We ran r2SCAN+SOC + Boltzmann transport with a constant mean free path on V2Al5Ge5 (Cmcm) (r2SCAN structure, axes a < c < b) (remark: not checked against measurements) and found that its three-axis average of the transverse orbital MR at a field-mean free path product of 100 T nm is 2.9 %, its three-axis average of the transverse orbital MR at a field-mean free path product of 1000 T nm is 67 %, its longitudinal Lorentz-force magnetoresistance Δρ/ρ0 (three-axis mean, B × mean free path = 100 T nm) is 0.65 % and its longitudinal Lorentz-force magnetoresistance Δρ/ρ0 (three-axis mean, B × mean free path = 1000 T nm) is 10 %.
When platinum (111) surface, bare before adsorption, with 22.5 × 10¹⁴ O atoms/cm² adsorbed (0.80 nm² cell) is calculated with r2SCAN+rVV10 (remark: a rebuilt layer, which a real surface needn't reach; from a provisional projection; r2SCAN+rVV10's magnetism here may be an artefact), the pre-modification mean ICOHP of the Pt-Pt back bonds that survive, at surface Pt that becomes bonded to 1 added O is -1.04 eV and the bond-averaged ICOHP for intact back bonds from surface Pt with 1 added O to neighboring Pt, after modification is -1.10 eV.
We ran ωB97M-V//ωB97X-D3(BJ) on the gas-phase ion-pair formation e⁻ + Si(vinyl)Cl → SiCl⁺ + C2H3⁻ + e⁻ (remark: not checked against measurements) and found that its Eth (thermochemical, 0 K) is 10.08 eV.
We ran r2SCAN ΔSCF on As on N's site next to a vacancy of N in wurtzite GaN (P63mc) (charge +3, atom: As with 4 Ga at 2.24 to 2.32 Å, part of the defect) (remark: such values missed their lab check) and found that its As 3d BE shift referenced to the arsenic-on-gallium defect with charge +2 is -3.61 eV, its initial-state component of the As 3d XPS chemical shift, referenced to arsenic substituting for gallium in the +2 charge state is -3.52 eV and its final-state contribution to the As 3d core-level shift relative to As on the Ga site in charge state +2 is -0.09 eV.
When splitting of chemisorbed N(CH₃)₂ into adsorbed CH₃NCH₂ and a hydrogen adatom on Si-terminated CoSi₂(111) is calculated with r2SCAN+rVV10//rev-vdW-DF2 (remark: not checked against measurements), the energy of reaction with all species adsorbed separately is 0.22 eV.
We ran r2SCAN meta-GGA on the inversion domain boundary of the type IDB* on (10-10) in InN (P63mc) (under 2% compressive biaxial strain in the plane, repeated every 32 Å) (remark: not checked against measurements; a shift away from the gap comes only from the repetition) and found that its computed BGN is -0.001 eV, its ΔEv relative to the perfect crystal is 0.006 eV and its E_CBM − E_CBM(perfect crystal) is 0.007 eV.
When an In dopant on a Si site in α-Si₃N₄ (P31c, trigonal) (on the 6c site with 4 N neighbours at a mean 1.74 Å) is calculated with DD-RSH-CAM (remark: the carriers may be the host's own; a charge may not be stable; this method missed its lab check), the (−/3−) charge transition level above the VBM is 6.51 eV and the (−/3−) charge transition level below the CBM is 0.74 eV.
When monoclinic P21/c ZrO₂ co-doped with Zn (3.12%) and Mo (3.12%) on the cation sublattice (stress-free, one quasi-random Zr30ZnMoO64 cell) is calculated with DFT-LDA (remark: not checked against measurements), the pseudocubic lattice parameter, shortest axis is 5.073 Å, the intermediate pseudocubic lattice parameter is 5.169 Å and the longest pseudocubic lattice constant is 5.229 Å.